BaSc₂Zn₂ intermetallic (Cmmm) by PBEsol → density of states within about 0.2 eV of the Fermi level 1.432 states/eV per atom, shear modulus (Hill average) 13.65 GPa, Young's modulus (Hill average) 35.98 GPa, Poisson's ratio (Hill average) 0.318, longitudinal speed of sound in a polycrystal 3.321 km/s, transverse speed of sound in a polycrystal 1.716 km/s
AgBrCl (P2₁/m), +1% uniaxial strain along [010] by GFN1-xTB (tight binding) (remark: doubtful: it relaxed to a cell whose proportions differ from the given one's by over 8%) → density of states within about 0.2 eV of the Fermi level 0.783 states/eV per atom, energy relative to the unstrained cell 0.506 meV/atom, uniaxial stress, positive in tension 0.463 GPa
La2PtCu (Amm2), -1.2% biaxial strain in the (100) plane by HSE06 → density of states within about 0.2 eV of the Fermi level 0.736 states/eV per atom, mean Fermi velocity 4.302 10⁵ m/s, energy relative to the unstrained cell 1.546 meV/atom, mean in-plane stress, positive in tension -0.874 GPa
cobalt hafnium silicide Co₂HfSi₂ (I4/mmm), +3% biaxial strain in the (100) plane, other dimensions held by r2SCAN → density of states within about 0.2 eV of the Fermi level 0.456 states/eV per atom, Drude plasma energy (mean over directions) 4.298 eV, resistivity times mean free path, ρλ (mean over directions) 13.45 10⁻¹⁶ Ω m², energy relative to the unstrained cell 33.04 meV/atom, mean in-plane stress, positive in tension 12.58 GPa
gold gallium antimonide Au₂GaSb (R3̄m) by PBEsol → density of states within about 0.2 eV of the Fermi level 0.422 states/eV per atom, mean Fermi velocity 11.10 10⁵ m/s, shear modulus (Hill average) 18.16 GPa, Young's modulus (Hill average) 51.30 GPa, elastic constant C11 144.3 GPa, elastic constant C12 82.91 GPa
BaWF6 (Fm-3m), -1% uniaxial strain along [001] by r2SCAN+rVV10 (remark: doubtful: the average over energy may be far from the value at the Fermi level itself, and can even change the other way) → density of states within about 0.2 eV of the Fermi level 1.953 states/eV per atom
Ga₄AsBi₃ (P4̄3m) by OFR2 → density of states within about 0.2 eV of the Fermi level 0.059 states/eV per atom
Ta4WC2N3 (P3m1) by LDA → density of states within about 0.2 eV of the Fermi level 0.275 states/eV per atom
CdBa₂SbO₆ (Fm3̄m) by r2SCAN → density of states within about 0.2 eV of the Fermi level 0.951 states/eV per atom
Pb4Ge3Si3 (Imm2), on the lattice of Sn4Ge3Si3 by r2SCAN+rVV10 → density of states within about 0.2 eV of the Fermi level 0.129 states/eV per atom
CuAl₇ intermetallic (Pmmm), on the lattice of AgAl7 by GAM → density of states within about 0.2 eV of the Fermi level 0.390 states/eV per atom
Sr₂Cu intermetallic (Pnnm), on the lattice of Sr2Au by HSE06 → density of states within about 0.2 eV of the Fermi level 0.618 states/eV per atom
TiRu₃ intermetallic (Pm3̄m), on the lattice of TiCo3 by r2SCAN+SOC → density of states within about 0.2 eV of the Fermi level 0.780 states/eV per atom
erbium indium carbide Er₃InC (Pm3̄m), on the lattice of Er3InO by HSE06 → density of states within about 0.2 eV of the Fermi level 0.076 states/eV per atom, spin polarisation near the Fermi level 3.99 %, largest spin moment on one atom 2.982 μB
Mo₃Cu intermetallic (P2/m) by MGGAC → density of states within about 0.2 eV of the Fermi level 0.714 states/eV per atom, mean Fermi velocity 4.295 10⁵ m/s
Ta₃In intermetallic (P4/mmm), +1.6% uniaxial strain along [001] by r2SCAN → density of states within about 0.2 eV of the Fermi level 0.518 states/eV per atom, mean Fermi velocity 4.055 10⁵ m/s, Drude plasma energy (mean over directions) 3.920 eV, Drude plasma energy (in the basal plane) 4.404 eV, Drude plasma energy (along c) 2.703 eV, resistivity times mean free path, ρλ (mean over directions) 16.55 10⁻¹⁶ Ω m²
CuAl2-type NiZr₂, +2.25% uniaxial strain along [110] by AM05 → density of states within about 0.2 eV of the Fermi level 1.055 states/eV per atom
ordered BaZn₀.₅Cd₁.₅Ge₂ (C222) by LDA → density of states within about 0.2 eV of the Fermi level 0.216 states/eV per atom
Mo5W (P4/mmm) by r2SCAN+SOC (remark: doubtful) → density of states within about 0.2 eV of the Fermi level 0.486 states/eV per atom
titanium zinc indium nitride Ti₄ZnInN₂ (P6̄m2) by TM → density of states within about 0.2 eV of the Fermi level 0.464 states/eV per atom
CaPtSn2Si (I4mm) by MS1 → density of states within about 0.2 eV of the Fermi level 0.250 states/eV per atom
ZnSnSe (P3m1), on the lattice of HgSnSe by PBEsol → density of states within about 0.2 eV of the Fermi level 0.350 states/eV per atom, mean Fermi velocity 6.791 10⁵ m/s
Co₂CuAl₅ intermetallic (Pm) by BEEF-vdW → density of states within about 0.2 eV of the Fermi level 0.388 states/eV per atom
BaLu₃ intermetallic (P4/mmm) by LDA → density of states within about 0.2 eV of the Fermi level 1.659 states/eV per atom, mean Fermi velocity 2.375 10⁵ m/s
Ba2Ag2SnAs (P-6m2) by LDA → density of states within about 0.2 eV of the Fermi level 0.553 states/eV per atom
LuTi₂Ga₄ intermetallic (I4/mmm), +2.4% uniaxial strain along [001] by r2SCAN+D3(BJ)-ATM → density of states within about 0.2 eV of the Fermi level 0.733 states/eV per atom, energy relative to the unstrained cell 4.388 meV/atom, uniaxial stress, positive in tension 3.486 GPa
Sc₂SbBi (P6₃/mmc), at 1.5 GPa by HSE06 → density of states within about 0.2 eV of the Fermi level 0.143 states/eV per atom
tantalum ruthenium silicide TaRu₅Si₄ (P4/mmm) by PBEsol → density of states within about 0.2 eV of the Fermi level 0.365 states/eV per atom
Zr₅Co₄Cu intermetallic (P4/mmm) by SG4 → density of states within about 0.2 eV of the Fermi level 1.109 states/eV per atom, shear modulus (Hill average) 39.47 GPa, Young's modulus (Hill average) 109.2 GPa, elastic constant C11 209.6 GPa, elastic constant C12 140.3 GPa, elastic constant C13 120.8 GPa
ScLaPt2Al2 (P-3m1), at 8 GPa by HISS → density of states within about 0.2 eV of the Fermi level 0.411 states/eV per atom
TiMo2 (Cmmm) by r2SCAN → density of states within about 0.2 eV of the Fermi level 1.094 states/eV per atom
TiRu2Ge (Fm-3m), +1.8% shear strain between [110] and [001] by r2SCAN → density of states within about 0.2 eV of the Fermi level 0.025 states/eV per atom, energy relative to the unstrained cell 1.733 meV/atom, shear stress 2.246 GPa